1. orthorhombic RbTa7Mo2N10 in Amm2, no. 38: r2SCAN+rVV10 energy of formation -1.16 eV/atom